crystal & space group & method & average volume per atom [Å^3/atom] \\
\hline
CaCo2Ga2 & Fddd, #70 & DFT (PBEsol) & 16.6 \\